DFT results

We ran DFT-r2SCAN on AuIn2S (space group R-3m, No. 166) and found that its calculated VBM–CBM gap is 0.00 eV.